Calculated properties

r²SCAN run on marcasite FeTe2 (Pnnm) finished: lattice thermal conductivity along the most conductive direction at room temperature (BTE, r2SCAN) = 19.41 W/mK, lattice thermal conductivity enhancement on isotopic purification at room temperature (r2SCAN) = 7.4 %
r²SCAN run on Y2AlGe2Si (Pnma), (100) surface finished: surface formation energy = 0.8 J/m^2
ensemble Monte Carlo (on r2SCAN's valleys corrected by HSE06, with an input set by hand) run on ordered AlSb0.25As0.75 (#215), bands: hse06, direction: fastest, kelvin: 300, field: 100, length: 50, deformation: 0.5 (remark: with an input chosen by hand) finished: maximum of the electron velocity–field curve = 1.73 10⁷ cm/s, applied field needed to bring electrons to 90% of their highest drift velocity = 22 kV/cm, drop in electron drift velocity from its peak to its value at twice the peak field = 19 %, drift velocity of electrons in an electric field of 100 kV/cm = 1.22 10⁷ cm/s, electron ⟨E⟩ at 100 kV/cm = 1.013 eV, transient electron drift velocity averaged over the initial 50 nm at 100 kV/cm = 2.60 10⁷ cm/s
r2SCAN+rVV10 run on Sr2ScNbO6 (P21/c) finished: incompressibility = 166 GPa
r²SCAN run on AgPt2Ca2 (#71) finished: computed band-gap energy = 0.0 eV
r²SCAN run on Gd2W4O15 (P21/c) finished: ΔH_f = -2.7 eV per atom
r2SCAN+rVV10 run on Nd2InNbO7 (Imma) finished: volume = 14 Å3/atom
AMSET without the carriers' screening of phonons (r2SCAN's bands fitted to HSE06's, with spin-orbit coupling) run on Sn2SrO3 (#62) finished: AMSET-calculated hole mobility μ_h at 600 K = 6 cm²/Vs, (S²σ)_max for hole doping (AMSET, T = 600 K) = 3.8 μW/(cm K²), AMSET thermopower at 600 K for 10¹⁹ cm⁻³ hole doping = 398 μV/K, dimensionless figure of merit at 600 K, optimized over hole concentration, for an assumed phonon thermal conductivity = 0.20, AMSET hole mobility along the second-best axis at 600 K = 6 cm²/Vs, inverse hole lifetime due to polar phonons in the impurity-free crystal at 600 K = 297.6 per ps
HSE06 run on BeAg2GeO4 (#82) finished: volume = 12 Å3/atom
r2SCAN+rVV10 run on AgLiCl4 (#15), (111) surface plane (remark: may be polar) finished: surface formation energy = 0.3 J/m^2
r2SCAN+rVV10 run on bcc Fe (#229), (321) surface plane finished: surface formation energy = 2.9 J/m^2; vs measured: Fe (δ, Im-3m): mean surface energy = 2.08 J/m² (at the melting point)
r2SCAN+U run on V3P4O14 (#14) finished: ΔH_f = -2.5 eV per atom
strained cells' stresses (r2SCAN+rVV10) run on Bi2SrO6 (#162) finished: longitudinal (P-wave) modulus fed into AMSET = 138 GPa
B3LYP run on AlCuSeS (#24) finished: volume = 21 Å3/atom
r2SCAN+rVV10 run on SnAg2BaS4 (#23) finished: integrated molar absorption coefficient of the strongest IR line = 335 km/mol per formula unit, ΣI_IR/V (all modes) = 10.01 km/mol per Å³, IR intensity ratio I_max/ΣI = 17 %, highest Γ-point phonon frequency without LO–TO splitting = 353 cm-1
r²SCAN run on Zn4AuPt2 (#166) finished: majority-minus-minority spin polarisation of the current = 0.00 %, minimum plasma frequency over all directions = 5.79 eV, maximum directional plasma frequency ω_p,max = 6.88 eV, resistivity–MFP product = 10.8 10⁻¹⁶ Ω m², ρλ along the best axis = 9.9 10⁻¹⁶ Ω m², ρλ figure of merit along the least favorable axis = 13.0 10⁻¹⁶ Ω m²
a fit to the RPA's screening (on r2SCAN's bands) run on PbBaLi2O4 (#121) finished: range-separation parameter = 1.30 Å⁻¹
r²SCAN run on Na7Tl (Fm-3m), (111) surface, another cut finished: surface formation energy = 0.3 J/m^2
r2SCAN, for the best-conducting or the mean polarisation run on Ba2Nb5O9 (P4/mmm) finished: photon energy at which the imaginary part of the interband dielectric function reaches 1 (highest-conductivity polarization or polarization average) = 0.57 eV
r2SCAN+rVV10 run on Bi6Ca4O13 (#38), (010) surface plane finished: surface formation energy = 0.5 J/m^2
Meep, on r2SCAN run on Pd4Th (#74) finished: polarization extinction ratio (PER) of the wire grid at 365 nm = 35.0 dB, 365 nm transmittance as a wire-grid polarizer = 64 %
r²SCAN run on Tl5Cd2Te5 (C2/m), element: Tl finished: average Tl 4f7/2 screening shift = 0.44 eV
r2SCAN+U run on HfVBr6 (P-31m) finished: computed band-gap energy = 2.2 eV
linear response in r2SCAN run on RhKAs (#129) finished: electron-phonon mass enhancement parameter λ = 0.34
derived from Berry phases for the Born charges (r2SCAN+U) run on Ge2VO6 (#15) finished: largest principal Born effective charge of V = 5.73 e
r²SCAN run on SmZnSb2 (C2221), (151) surface (remark: perhaps lowered by a distortion) finished: surface formation energy = 0.5 J/m^2
r²SCAN run on Al5Ru6Nb (#71) finished: ΔH_f = -0.7 eV per atom
HSE06 run on LiBiSnTe3 (Imm2) finished: computed band-gap energy = 0.0 eV
r²SCAN run on PtSbSe (#198) (remark: with spin-orbit coupling) finished: decomposition energy ΔE_d (compound minus competing phases) = 35 meV/atom
r²SCAN run on Heusler InNi2Sc, (331) surface plane, nonmagnetic calculation finished: surface formation energy = 1.6 J/m^2
HSE06 run on orthorhombic perovskite InPrO3 (remark: 4f levels left out) finished: computed E_g^dir = 4.28 eV
r2SCAN+rVV10 run on Ba4Sn2Bi5 (P2/m), (101) surface (remark: perhaps lowered by a distortion) finished: surface formation energy = 0.5 J/m^2